First-principles data

When an O atom (bonded to 2 In and 2 Zn; 2.64 Å from the defect) at interstitial H (charge +1; as a hydroxyl; nearest metals Ga at 2.4 Å, Zn at 2.5 Å, Zn at 2.6 Å, In at 2.9 Å and Zn at 2.9 Å) in amorphous InGaZnO4 (cooled at 270 K/ps) is calculated with HSE06 on r2SCAN geometries (remark: such values missed their lab check; a learned potential made the glass; includes a lasting rearrangement of the glass), the C_Q(¹⁷O) is 2.21 MHz. When the reaction O-H* + Si2Cl6 → O-Si(SiCl3)Cl2* + HCl at a full inhibitor layer of (dimethylamino)trimethylsilane (bound by SiMe3(NMe2) + H* → SiC3H9* + C2H7N; 0.7 per nm²) on methyl-terminated amorphous SiO2 with residual OH (2.8 Si-CH3 and 1.4 OH per nm²), a model of SiOCH (1.45 nm² cell) is calculated with rev-vdW-DF2//r2SCAN+rVV10 (remark: not checked against measurements; one patch of a glass that a learned potential made; the slab may have a lower form), the TS energy relative to separated reactants is 0.92 eV, the energy barrier with respect to the adsorbed state is 1.39 eV, the inhibitor-induced shift in transition-state energy (inhibited minus uninhibited surface, each at its best site) is 0.58 eV, the reaction energy to the adsorbed products, relative to the separated reactants is -0.22 eV and the overall energy change of reaction from isolated reactants to isolated products is 0.10 eV.